First-principles data

* Al2SbAs [P-4m2], Nb on Al's site, an ordered alloy: HSE06 shortest Nb–As bond length, q = +1 2.52 angstrom, off-center displacement of Nb (charge state +1) 0.21 angstrom, shortest Nb–As bond length, q = 0 2.56 angstrom, off-center displacement of Nb (charge state 0) 0.14 angstrom